{"compound": "amorphous InGaZnO_x (In/Ga/Zn molar ratio 1/1/4)", "system": "O atom (neighbours Zn at 1.83 Å (which has 3 O), Zn at 1.92 Å (4 O), In at 2.12 Å (6 O), Zn at 2.50 Å (5 O); 3.26 Å from the defect) at an O vacancy holding one H (charge +1; as H on metal; the missing O was bonded to 1 In and 2 Zn; nearest metals Zn at 1.8 Å, In at 2.0 Å, Zn at 3.0 Å, Zn at 3.1 Å and Ga at 3.1 Å)", "method": "LAK on r2SCAN geometries", "remark": "such values missed their lab check; a learned potential made the glass", "¹⁷O quadrupole coupling constant (C_Q) [MHz]": 3.53, "quadrupolar asymmetry parameter ηQ": 0.21}
{"compound": "amorphous In-Ga-Zn oxide (In:Ga:Zn = 5:1:6)", "system": "O atom (bonded to 1 In and 3 Zn; 3.11 Å from the defect) at an O vacancy holding one H (charge -1; as H on metal; the missing O was bonded to 1 In, 1 Ga and 2 Zn; nearest metals Zn at 2.0 Å, In at 2.1 Å, Zn at 2.3 Å, Ga at 2.4 Å and Zn at 2.9 Å)", "method": "DFT-r2SCAN", "remark": "such values missed their lab check; a learned potential made the glass; it may ionize in a larger cell; metals trap two of the electrons, and in HSE06 such forms are almost never as stable as charge +1", "¹⁷O quadrupole coupling constant (C_Q) [MHz]": 2.31, "quadrupolar asymmetry parameter ηQ": 0.29}
{"compound": "amorphous form of InGaZnO₄", "system": "O atom (bonded to 1 In, 1 Ga and 1 Zn; to 1 In, 1 Ga and 2 Zn without the defect; 2.60 Å from the defect) at an O vacancy holding one H (charge +1; as H on metal; the missing O was bonded to 1 In, 1 Ga and 1 Zn; nearest metals Zn at 1.9 Å, Ga at 2.0 Å, In at 2.2 Å, Ga at 2.6 Å and Ga at 2.9 Å)", "method": "LAK on r2SCAN geometries", "remark": "such values missed their lab check; a learned potential made the glass", "¹⁷O quadrupole coupling constant (C_Q) [MHz]": 3.79}
{"compound": "amorphous InGaZnO_x (In/Ga/Zn molar ratio 1/2/1)", "system": "O atom (bonded to 2 In and 1 Ga; 3.09 Å from the defect) at interstitial H (charge +1; as a hydroxyl; nearest metals Ga at 2.4 Å, In at 2.6 Å, In at 2.7 Å, In at 2.9 Å and In at 3.0 Å)", "method": "HSE06 on r2SCAN geometries", "remark": "such values missed their lab check; a learned potential made the glass", "¹⁷O quadrupole coupling constant (C_Q) [MHz]": 4.24}
{"compound": "amorphous InGaZnO_x (In/Ga/Zn molar ratio 2/3/1)", "system": "O atom (bonded to 2 In and 1 Zn at 1.86 to 2.14 Å), defect-free quenched configuration #2", "method": "HSE06 on r2SCAN geometries", "remark": "such values missed their lab check; a learned potential made the glass", "¹⁷O quadrupole coupling constant (C_Q) [MHz]": 3.69}
{"compound": "amorphous Ga2O3", "system": "O atom (bonded to 3 Ga at 1.87 to 1.97 Å), defect-free, quenched sample 3", "method": "LAK on r2SCAN geometries", "remark": "such values missed their lab check; a learned potential made the glass", "¹⁷O quadrupole coupling constant (C_Q) [MHz]": 5.47}
{"compound": "amorphous InGaZnO_x (In/Ga/Zn molar ratio 2/1/1)", "system": "O atom (bonded to 2 In and 1 Ga at 1.85 to 2.09 Å), defect-free quenched configuration #6", "method": "r2SCAN with semicore states", "remark": "such values missed their lab check; a learned potential made the glass", "¹⁷O quadrupole coupling constant (C_Q) [MHz]": 4.57}
{"compound": "amorphous InGaZnO_x (In/Ga/Zn molar ratio 5/1/3)", "system": "O atom (bonded to 3 In and 1 Zn; 3.21 Å from the defect) at an O vacancy holding one H (charge +1; as H on metal; the missing O was bonded to 2 In and 1 Zn; nearest metals In at 2.1 Å, In at 2.1 Å, Zn at 2.2 Å, In at 3.2 Å and Zn at 3.2 Å)", "method": "HSE06 on r2SCAN geometries", "remark": "such values missed their lab check; a learned potential made the glass", "¹⁷O quadrupole coupling constant (C_Q) [MHz]": 3.44}
{"compound": "amorphous ternary oxide containing indium and zinc in a mole ratio of 1 to 2", "system": "O atom (bonded to 1 In and 3 Zn at 1.94 to 2.12 Å) (the 2nd highest in coupling of 3 such), defect-free quenched configuration #1", "method": "r2SCAN with semicore states", "remark": "such values missed their lab check; a learned potential made the glass; the sign means little, as η is near 1", "¹⁷O quadrupole coupling constant (C_Q) [MHz]": -1.65}
{"compound": "amorphous InGaZnO_x (In/Ga/Zn molar ratio 4/2/3)", "system": "O atom (bonded to 2 In and 1 Zn at 1.94 to 2.16 Å), defect-free quenched configuration #1", "method": "LAK on r2SCAN geometries", "remark": "such values missed their lab check; a learned potential made the glass; the sign means little, as η is near 1", "¹⁷O quadrupole coupling constant (C_Q) [MHz]": 2.78}
{"compound": "amorphous InGaZnO_x (In/Ga/Zn molar ratio 2/1/3)", "system": "O atom (bonded to 1 In, 1 Ga and 1 Zn; 2.82 Å from the defect) at an O vacancy holding one H (charge -1; as H on metal; the missing O was bonded to 2 In, 1 Ga and 1 Zn; nearest metals In at 2.1 Å, Zn at 2.1 Å, Ga at 2.1 Å, In at 2.2 Å and Zn at 3.3 Å)", "method": "HSE06 on r2SCAN geometries", "remark": "such values missed their lab check; a learned potential made the glass; metals trap two of the electrons, and in HSE06 such forms are almost never as stable as charge +1; includes a lasting rearrangement of the glass; the sign means little, as η is near 1", "¹⁷O quadrupole coupling constant (C_Q) [MHz]": -2.84}
{"compound": "amorphous InGaZnO_x (In/Ga/Zn molar ratio 10/1/1)", "system": "O atom (bonded to 3 In and 1 Zn at 2.13 to 2.25 Å), defect-free quenched configuration #1", "method": "DFT-r2SCAN", "remark": "such values missed their lab check; a learned potential made the glass", "¹⁷O quadrupole coupling constant (C_Q) [MHz]": 1.99, "quadrupolar asymmetry parameter ηQ": 0.33}
{"compound": "amorphous In-Zn oxide (In:Zn = 5:1)", "system": "O atom (bonded to 3 In; 2.40 Å from the defect) at interstitial H (charge -1; as a hydroxyl; nearest metals Zn at 2.1 Å, In at 2.5 Å, In at 2.5 Å, In at 2.6 Å and In at 3.2 Å)", "method": "LAK on r2SCAN geometries", "remark": "such values missed their lab check; a learned potential made the glass; it may ionize in a larger cell; metals trap two of the electrons, and in HSE06 such forms are almost never as stable as charge +1", "¹⁷O quadrupole coupling constant (C_Q) [MHz]": 5.36}
{"compound": "amorphous In-Ga oxide (In:Ga = 1:1)", "system": "O atom (neighbours Ga at 1.88 Å (which has 4 O), Ga at 1.90 Å (4 O), In at 2.09 Å (5 O); 2.52 Å from the defect) at interstitial H (charge -1; as H on metal; nearest metals Ga at 1.6 Å, In at 1.9 Å, Ga at 2.7 Å, In at 2.9 Å and Ga at 3.0 Å)", "method": "DFT-r2SCAN", "remark": "such values missed their lab check; a learned potential made the glass; usually not the lowest form at this charge", "¹⁷O quadrupole coupling constant (C_Q) [MHz]": 5.85, "quadrupolar asymmetry parameter ηQ": 0.20}
{"compound": "amorphous ternary oxide containing indium and gallium in a mole ratio of 2 to 1", "system": "O atom (bonded to 3 In; 3.51 Å from the defect) at an O vacancy holding one H (charge +1; as H on metal; the missing O was bonded to 1 In and 2 Ga; nearest metals Ga at 2.1 Å, Ga at 2.5 Å, In at 3.1 Å, Ga at 3.2 Å and Ga at 3.6 Å)", "method": "HSE06 on r2SCAN geometries", "remark": "such values missed their lab check; a learned potential made the glass", "¹⁷O quadrupole coupling constant (C_Q) [MHz]": 6.37}
{"compound": "amorphous InGaZnO_x (In/Ga/Zn molar ratio 4/1/1)", "system": "O atom (bonded to 3 In and 1 Zn; 3.77 Å from the defect) at an O vacancy (charge 0; the missing O was bonded to 2 In, 1 Ga and 1 Zn; nearest metals Ga at 1.3 Å, In at 2.0 Å, In at 2.4 Å, Zn at 2.5 Å and In at 3.5 Å)", "method": "DFT-r2SCAN", "remark": "such values missed their lab check; a learned potential made the glass", "¹⁷O quadrupole coupling constant (C_Q) [MHz]": 3.05, "quadrupolar asymmetry parameter ηQ": 0.82}
{"compound": "amorphous In-Ga-Zn oxide (In:Ga:Zn = 1:1:2)", "system": "O atom (bonded to 1 In, 1 Ga and 2 Zn; 3.13 Å from the defect) at interstitial H (charge -1; as a hydroxyl; nearest metals Zn at 2.4 Å, Zn at 2.4 Å, Zn at 2.5 Å, Ga at 2.8 Å and In at 3.0 Å)", "method": "DFT-r2SCAN", "remark": "such values missed their lab check; a learned potential made the glass; it may ionize in a larger cell; metals trap two of the electrons, and in HSE06 such forms are almost never as stable as charge +1", "¹⁷O quadrupole coupling constant (C_Q) [MHz]": 3.42, "quadrupolar asymmetry parameter ηQ": 0.27}
{"compound": "amorphous ternary oxide containing indium and gallium in a mole ratio of 3 to 1", "system": "O atom (bonded to 4 In; 2.82 Å from the defect) at interstitial H (charge +1; as a hydroxyl; nearest metals In at 2.5 Å, In at 2.7 Å, In at 2.7 Å, In at 2.9 Å and In at 3.0 Å)", "method": "DFT-r2SCAN", "remark": "such values missed their lab check; a learned potential made the glass; includes a lasting rearrangement of the glass", "¹⁷O quadrupole coupling constant (C_Q) [MHz]": 2.29, "quadrupolar asymmetry parameter ηQ": 0.45}
{"compound": "amorphous InGaZnO_x (In/Ga/Zn molar ratio 1/3/6)", "system": "O atom (neighbours Zn at 1.91 Å (which has 3 O), Zn at 1.96 Å (5 O), In at 2.08 Å (4 O); 2.77 Å from the defect) at an O vacancy (charge 0; the missing O was bonded to 1 In, 1 Ga and 2 Zn; nearest metals Ga at 1.7 Å, Zn at 1.7 Å, Zn at 1.9 Å, In at 2.8 Å and Ga at 3.5 Å)", "method": "LAK on r2SCAN geometries", "remark": "such values missed their lab check; a learned potential made the glass", "¹⁷O quadrupole coupling constant (C_Q) [MHz]": 5.37, "quadrupolar asymmetry parameter ηQ": 0.31}
{"compound": "amorphous InGaZnO_x (In/Ga/Zn molar ratio 3/1/2)", "system": "O atom (bonded to 2 In, 1 Ga and 1 Zn; 2.54 Å from the defect) at interstitial H (charge -1; as H on metal; nearest metals In at 1.8 Å, Ga at 2.2 Å, Zn at 2.3 Å, In at 3.1 Å and In at 3.3 Å)", "method": "HSE06 on r2SCAN geometries", "remark": "such values missed their lab check; a learned potential made the glass; usually not the lowest form at this charge", "¹⁷O quadrupole coupling constant (C_Q) [MHz]": 3.45}
{"compound": "amorphous ternary oxide containing indium and zinc in a mole ratio of 1 to 3", "system": "O atom (of a hydroxyl; neighbours Zn at 1.97 Å (which has 4 O), Zn at 2.17 Å (5 O), Zn at 2.37 Å (5 O); H at 0.985 Å; 0.98 Å from the defect) at interstitial H (charge -1; as a hydroxyl; nearest metals Zn at 2.3 Å, Zn at 2.4 Å, Zn at 2.5 Å, Zn at 2.7 Å and Zn at 2.9 Å)", "method": "LAK on r2SCAN geometries", "remark": "such values missed their lab check; a learned potential made the glass; it may ionize in a larger cell; metals trap two of the electrons, and in HSE06 such forms are almost never as stable as charge +1; includes a lasting rearrangement of the glass; the sign means little, as η is near 1", "¹⁷O quadrupole coupling constant (C_Q) [MHz]": -5.47, "quadrupolar asymmetry parameter ηQ": 0.89}
{"compound": "amorphous In-Ga-Zn oxide (In:Ga:Zn = 2:2:1)", "system": "O atom (bonded to 2 In and 1 Zn; 3.84 Å from the defect) at interstitial H (charge -1; as a hydroxyl; nearest metals Zn at 2.4 Å, Zn at 2.5 Å, In at 2.8 Å, In at 2.9 Å and In at 2.9 Å)", "method": "LAK on r2SCAN geometries", "remark": "such values missed their lab check; a learned potential made the glass; metals trap two of the electrons, and in HSE06 such forms are almost never as stable as charge +1; includes a lasting rearrangement of the glass", "¹⁷O quadrupole coupling constant (C_Q) [MHz]": -3.66}
{"compound": "amorphous ternary oxide containing gallium and zinc in a mole ratio of 5 to 1", "system": "O atom (bonded to 1 Ga and 2 Zn at 1.80 to 1.97 Å), defect-free quenched configuration #1", "method": "DFT-r2SCAN", "remark": "such values missed their lab check; a learned potential made the glass", "¹⁷O quadrupole coupling constant (C_Q) [MHz]": 4.56, "quadrupolar asymmetry parameter ηQ": 0.88}
{"compound": "amorphous ternary oxide containing gallium and zinc in a mole ratio of 1 to 2", "system": "O atom (bonded to 1 Ga and 2 Zn; 2.92 Å from the defect) at an O vacancy (charge 0; the missing O was bonded to 2 Ga and 1 Zn; nearest metals Ga at 1.5 Å, Ga at 1.6 Å, Zn at 2.0 Å, Zn at 2.7 Å and Zn at 3.6 Å)", "method": "HSE06 on r2SCAN geometries", "remark": "such values missed their lab check; a learned potential made the glass", "¹⁷O quadrupole coupling constant (C_Q) [MHz]": 5.46}
{"compound": "amorphous Ga-Zn oxide (Ga:Zn = 1:5)", "system": "O atom (bonded to 1 Ga and 3 Zn; 3.81 Å from the defect) at an O vacancy holding one H (charge +1; as H on metal; the missing O was bonded to 1 Ga and 2 Zn; nearest metals Ga at 1.9 Å, Zn at 2.0 Å, Zn at 2.6 Å, Zn at 2.8 Å and Zn at 2.9 Å)", "method": "DFT-r2SCAN", "remark": "such values missed their lab check; a learned potential made the glass; includes a lasting rearrangement of the glass", "¹⁷O quadrupole coupling constant (C_Q) [MHz]": -2.87, "quadrupolar asymmetry parameter ηQ": 0.22}
{"compound": "amorphous ternary oxide containing gallium and zinc in a mole ratio of 2 to 1", "system": "O atom (bonded to 2 Ga and 2 Zn at 1.86 to 2.13 Å), defect-free quenched configuration #1", "method": "r2SCAN with semicore states", "remark": "such values missed their lab check; a learned potential made the glass", "¹⁷O quadrupole coupling constant (C_Q) [MHz]": -1.82}